First-principles data

BLYP predicts that Ti3C2Si MAX phase (+3% (10-10) biaxial strain) has a density of states within about 0.4 eV of the Fermi level of 0.352 states/eV per atom.

r2SCAN predicts that HgCuCs4As2 (C2/m) has a volume of 37 Å³/atom.

r²SCAN+D3(BJ) predicts that InSeBr (indium selenide bromide) (P3m1) has a calculated smallest direct gap of 2.169 eV.

LDA gives laitakarite (Bi4Se3) (uniaxial strain ε = +2.4% along [0001]) a calculated band gap of 0.0 eV.

PBEsol+DMFT gives IrFe5 (Cmmm) (2.5 GPa) a largest lasting moment of a d shell in the paramagnet of 2.020 μB and a largest instantaneous moment of a d shell of 2.465 μB.

HSE06 predicts that PbY4PTe2 (Imma) has a volume of 28 Å³/atom.

LAK gives GaTaZrC (P-3m1) a reflectance at 589 nm of 45.27 %, a refractive index at 589 nm of 3.320, an extinction coefficient at 589 nm of 2.367, a refractive index at 193 nm of 1.998 and an extinction coefficient at 193 nm of 2.166.

PBEsol predicts that GaAlIr2Fe2Hf2 (P-4m2) has a formation energy of -0.7 eV/atom.

HSE06 predicts that Lu2C2N4O (C2/c) (-0.5% (001) biaxial strain) has a lattice constant a of 12.59 Å, a lattice constant b of 5.754 Å, a lattice constant c of 5.780 Å, a density of 7.286 g/cm³, a mean distance to the nearest neighbour of 1.564 Å and a shortest distance from N to its first shell of neighbours of 1.218 Å.

PBEsol gives LiCdInSe3 (Cm) (+1% biaxial strain in the (010) plane) an electron effective mass of 0.14 m_e.

rev-vdW-DF2 gives SnPbSe2 (Amm2) (uniaxial strain ε = +1% along [010]) a volume of 28 Å³/atom.

LDA predicts that NiRu7 (P-6m2) (-1.5% biaxial strain in the (10-10) plane) has a density of states within about 0.2 eV of the Fermi level of 1.096 states/eV per atom.

r2SCAN gives Y3NbO7 (Cmcm) (+2.4% biaxial strain in the (001) plane, other dimensions held) (remark: doubtful) an electron effective mass of 1.39 m_e.

PET-OMat-S (machine-learned potential) predicts that CoPtSi (P4/nmm) has a bulk modulus of 210 GPa.

mTASK predicts that Ti2Ag (Cmmm) has a density of states within about 0.2 eV of the Fermi level of 0.628 states/eV per atom, a spin polarisation near the Fermi level of 11.70 % and a largest spin moment on one atom of 1.486 μB.

PBEsol predicts that In2GaAlSb4 (Amm2) (+1% biaxial strain in the (001) plane, other dimensions held) (remark: without LO-TO splitting) has a highest zone-center phonon of 290 cm-1.

LDA gives Ga2B2As3Sb (P3m1) a density of states within about 0.2 eV of the Fermi level of 0.177 states/eV per atom.

LDA predicts that Ni2PdRhSi2 (P4mm) (in the RhPdNi2Ge2 lattice) has a density of states within about 0.2 eV of the Fermi level of 0.364 states/eV per atom.

r2SCAN predicts that Al2CuCoRh2Ti2 (P-4m2) has a longitudinal speed of sound in a polycrystal of 6.323 km/s, a transverse speed of sound in a polycrystal of 3.341 km/s and an elastic Debye temperature of 466.1 K.

r2SCAN predicts that MnAg2GeSe4 (I-42m) has an elastic constant C44 of 17.43 GPa, a largest spin moment on one atom of 4.440 μB, a Poisson's ratio (Hill average) of 0.379, a longitudinal speed of sound in a polycrystal of 3.676 km/s, a transverse speed of sound in a polycrystal of 1.622 km/s and an elastic Debye temperature of 185.1 K.

BEEF-vdW predicts that PtTiHfS6 (Cm) has a calculated smallest direct gap of 0.820 eV.

PBEsol gives Nb2CoCa3O9 (P-3m1) a volume of 12 Å³/atom.

PBEsol gives ZnMgSeTe (R3m) a bulk modulus of 46 GPa.

PBEsol+SOC gives Fe3DyB2 (P6/mmm) (+6.75% shear deformation between [11-20] and [0001]) (remark: doubtful: a reported test of magnetic order or of stability may not show what is said of it) a magnetic moment of 1.2 μB/atom.